DFT results

crystal  space group  system  functional  remark  result
YAl₂N₃(110)  Cmc2₁, #36  5.0 Å thick film  PBE  -  ionization energy 3.40 eV
NbPt₂Si₃  Pmc2₁, #26  Ti-for-Nb substitution, on 1 of 4 sublattice sites  optB88-vdW  doubtful: it includes the strain energy of another functional's geometry  substitution energy 0.05 eV
NiTe₂  -  film, in (101̄0) orientation,, thickness ≈ 10 Å, I substituted for the outermost Te  PBEsol  -  density of states within about 0.2 eV of the Fermi level 0.465 states/eV per atom
Sn₃SiGeC₃  P3m1, #156  free-standing 2D crystal, 2 layers thick  vdW-DF2  -  calculated band gap 0.00 eV